Formula; Symmetry; Case; Method; E_vac − E_F [eV]
PtSbSe; Pmn21; (010) surface, 5.2 Å film; r²SCAN+SOC; 4.19
RhGe4; P3_121, No. 152; (10-10) slab, d_slab = 14.3 Å; hybrid DFT (HSE06); 4.48